Computed values

r2SCAN meta-GGA run on TiVMn2 (P4/mmm), dilute Cu solute (remark: it replaces Ti) finished: dissolution energy at saturation = 0.60 eV, solute misfit volume = 6.1 Å³ per solute atom, solute magnetic moment = 0.1 Bohr magnetons
r²SCAN with HSE06 band edges run on calcium thiocyanate (C2/c, No. 15), nitrogen self-interstitial (N_i) finished: (3-/2-) defect level above the top of the valence band = 3.86 eV, (3-/2-) defect level below the bottom of the conduction band = 0.74 eV
r²SCAN+rVV10 with HSE06 band edges run on Ba3InSe4Br (I4/mcm, No. 140), vanadium-on-indium substitution, at the chemical potential limit most favorable to the defect finished: defect formation energy at mid-gap = 0.54 eV
HSE06 hybrid DFT run on AgHg2BS4 (Pmn21), Ag on Hg's site finished: (-/+) defect level above the top of the valence band = 0.41 eV, (-/+) defect level below the bottom of the conduction band = 1.23 eV
r2SCAN meta-GGA run on baddeleyite-type hafnium oxide, niobium-nitrogen pair (Nb_Hf–N_i) (remark: Nb_Hf–N_i can rearrange into a lower defect) finished: metastable (+/2+) defect level above the top of the valence band = 1.48 eV, metastable (0/+) defect level above the top of the valence band = 1.37 eV, metastable (-/0) defect level above the top of the valence band = 3.21 eV
r²SCAN+rVV10 with HSE06 band edges run on CaTe2 (Pa-3, No. 205), arsenic-on-tellurium substitution (As_Te) finished: emission FWHM at 300 K for electron capture in charge state 0 = 0.41 eV
HSE06 hybrid DFT run on AuAsTe (Pca21) finished: theoretical electronic band gap of a single layer = 1.62 eV
r2SCAN meta-GGA run on La3NbO7 (101) (Cmcm, No. 63), top layer a half layer of O, then O and O finished: outward relaxation of surface O atoms relative to the slab center = -0.42 Å
RPA+ on r²SCAN's orbitals run on SiC, Ta migration by the interstitial mechanism, 3C, charge +4, unpaired electrons: 1 (remark: this method missed its lab check) finished: barrier to long-range migration in 3D = 2.33 eV
r2SCAN meta-GGA run on yttrium oxycyanamide (P-3m1, No. 164), neutral vacancy on the oxygen sublattice (V_O), under oxygen-rich conditions finished: energy of formation = 6.95 eV
HSE06 hybrid DFT run on Cu3In2GaSe6 (C2), Ni on Cu's site, site 4c at 0.17 0.5 0.33 finished: (0/+) defect level above the top of the valence band = 0.39 eV, (0/+) defect level below the bottom of the conduction band = 0.56 eV
r²SCAN+U run on trirutile iron tellurate (100), top layer 3 O, then Fe2Te, from the bulk band edges finished: conduction band minimum below the vacuum level = 6.04 eV